Calculated properties

With r²SCAN, we obtain for Zr4Zn2C (Fd-3m) a volume of 17.7 Å³ per atom.